First-principles data

monoclinic Au₂HgSnSeTe₃ in Cm / MACE-MPA-0 (machine-learned potential) / atomic volume 33 Å^3/atom
cubic VCu₃ in Fm3̄m / AM05 / N(E) within ~0.2 eV of EF 0.545 states/eV per atom / mean carrier speed at the Fermi energy 2.749 10⁵ m/s
cubic MnFeGa₂ in Fm3̄m, using the MnFeAl₂ cell parameters / DFT (r2SCAN) / avg. NN distance rNN 2.543 angstrom / mean Ga-site bond distance (CN = 8) 2.543 angstrom
tetragonal GePbS₄ in I4̄ / hybrid DFT (HSE06) / calculated energy gap 2.3 eV
orthorhombic ordered In₀.₄Ga₀.₄Al₀.₂P in Imm2 / DFT (r2SCAN) / atomic volume 22 Å^3/atom
tetragonal ordered Mg₀.₂₅Cd₀.₅Hg₀.₂₅S in I4̄2m / DFT-PBEsol / atomic volume 24 Å^3/atom
orthorhombic BeCdO₂ in Pmn2₁ / r²SCAN+D3(BJ) / atomic volume 10 Å^3/atom
monoclinic LuScSe₂O₆F₂ in Pm / OFR2 / calculated energy gap 3.8 eV
orthorhombic CuSi₂P₃ in Imm2, at p = 12 GPa / DFT (r2SCAN) (remark: without LO-TO splitting) / maximum zone-center phonon frequency (no LO-TO splitting) 589 cm-1
trigonal Pt₃SeS₃Te₂ in P3m1, under biaxial strain of +2.4% in the (0001) plane / rVV10 / calculated energy gap 0.0 eV
rhombohedral RaSnF₆ in R3̄, at p = 12 GPa / DFT-PBEsol / static dielectric constant ε0 7
tetragonal Hf₂Zr₄Ni₅Ru in I4mm / HSEsol (remark: doubtful: the cell and its end members may not have kept one structure) / ΔH_mix relative to HfZr₂Ru₃ (P4/mmm) and HfZr₂Ni₃ (P4/mmm) 14.73 meV/atom
orthorhombic BeCd₄S₂Se₃ in Imm2 / DFT (r2SCAN) / directionally averaged hole effective mass (harmonic mean) 0.326 mₑ
hexagonal ZrNbAlC in P6̄m2 / DFT-PBEsol / lowest optical-branch frequency at the BZ center (negative for an imaginary mode) 76.59 cm-1 / ab-plane electron-phonon resistivity at 300 K 32.00 μΩ-cm / c-axis electron-phonon resistivity at 300 K 54.21 μΩ-cm / e-ph coupling constant 0.361 / electron MFP at 300 K 6.260 nm
cubic zirconium monogermanide in F4̄3m / hybrid DFT (HSE06) (remark: doubtful: it includes the strain energy of another functional's geometry) / ΔE relative to Fm3̄m 1060 meV/atom
rhombohedral GaAl₄N₂As₃ in R3m / PET-MAD-S 1.6 (machine-learned potential) / lowest optical-branch frequency at the BZ center (negative for an imaginary mode) 55.00 cm-1
tetragonal WCu₂In in P4/mmm / HSE12s+SOC / lowest optical-branch frequency at the BZ center (negative for an imaginary mode) 93.24 cm-1
tetragonal TaV₇W₂Cr₂ in I4mm / DFT (r2SCAN) / N(E) within ~0.4 eV of EF 1.171 states/eV per atom / highest zone-center phonon frequency of the computed cell 294.8 cm-1 / ΔH_mix relative to Ta₄WCr (P4/mmm) and V₄WCr (P4/mmm) 13.96 meV/atom
triclinic ordered Zn₀.₅Cd₀.₅AlBr₄ in P1 / r²SCAN+D3(BJ) / atomic volume 31 Å^3/atom
Zr6C2B in P-31m / DFT (r2SCAN) / formation energy per atom -0.6 eV/atom
cubic Ta₂CrCo in Fm3̄m / DFT-PBEsol / Debye temperature from elastic wave velocities 349.8 K
trigonal Pt₃Au₂Cu in P3̄m1 / hybrid DFT (HSE06) (remark: without LO-TO splitting) / maximum zone-center phonon frequency (no LO-TO splitting) 231 cm-1
rhombohedral ordered AlAs₀.₂Sb₀.₈ in R3m, [11̄00] axis strained uniaxially by +3% / DFT (LDA) / strain energy 6.219 meV/atom / uniaxial stress σ (positive in tension) 2.463 GPa
monoclinic ordered Cs₁.₅Rb₀.₅CuP in Pm / DFT (r2SCAN) / atomic volume 32 Å^3/atom